Simulation summary

N-type conduction in monoclinic Ca3P3N7 (P2/c, no. 13) was studied in r²SCAN with spin–orbit coupling, where its highest power factor over relaxation time (300 K) equals 9.7 ×10¹⁰ W/(m K² s), its highest power factor over relaxation time (600 K) equals 20 ×10¹⁰ W/(m K² s) and its highest power factor over relaxation time (900 K) equals 26 ×10¹⁰ W/(m K² s).

Within HSE06 with spin–orbit coupling, holes in rock-salt BaSe (Fm-3m) is found to have a highest power factor over relaxation time (with a coefficient of at least 100 microvolt per K, 300 K) of 9.3 ×10¹⁰ W/(m K² s).